Calculated properties

quadruple perovskite YCu$_{3}$V$_{4}$O$_{12}$, (100) slab by r²SCAN -> E$_{surf}$ 1.32 J m-2
CuZn$_{2}$GaTe$_{4}$ (space group Pmn2$_{1}$), (010) slab by r²SCAN -> E$_{surf}$ 0.28 J m-2